[MACE-MPA-0+D3(BJ) (machine-learned potential)] LiI (Fm-3m), -3% biaxial strain in the (001) plane: E_strain = 7.733 meV per atom, mean in-plane normal stress in the tension-positive convention = -1.753 GPa
[MACE-MPA-0 (machine-learned potential)] NbMo (Cmmm): mean atomic volume = 16.8 A^3/atom
[PET-MAD-S 1.6 (machine-learned potential)] Ga5P2As2Sb (Imm2): ΘD (elastic) = 337.6 K
[DFT-PBE] CoPtGeSi (Pm): mean atomic volume = 14.3 A^3/atom
[MACE-MPA-0 (machine-learned potential)] ordered Ba₀.₈Ca₀.₂ZrO₃ (Cmmm, no. 65): mean atomic volume = 15.2 A^3/atom
[DFT-PBEsol] Ga₂ScInO₆ (R3, no. 146), under biaxial strain of -1% in the (0001) plane: E_strain = 2.617 meV per atom, mean in-plane normal stress in the tension-positive convention = -3.938 GPa
[SevenNet-l3i5+D3(BJ) (machine-learned potential)] NaAsSe2 (R-3m): bulk modulus B0 = 45 GPa
[DFT-HSE06] InGaAlAs₃ (Imm2, no. 44): calculated band gap = 1.33 eV
[DFT-PBEsol] LaVO₃ (Imma, no. 74): density ρ = 6.701 g/cm^3, average nearest-neighbor distance = 2.059 angstrom, unit-cell edge length a = 5.466 angstrom, unit-cell parameter b = 7.773 angstrom, length of lattice vector c = 5.549 angstrom, average distance from the La site to its 5 nearest neighbors = 2.474 angstrom
[PET-MAD-S 1.6 (machine-learned potential)] In₃NP₂ (P3m1, no. 156): heat of formation = -0.14 eV/atom
[DFT-PBEsol] PrLuAgZn (P4mm, no. 99): average electron speed at the Fermi level = 0.993 10⁵ m/s
[DFT (LDA)] ScGe₂SbTe₅ (P3m1, no. 156) (remark: doubtful: the gap is so narrow that the bands may be inverted): CBM effective mass = 0.45 m_0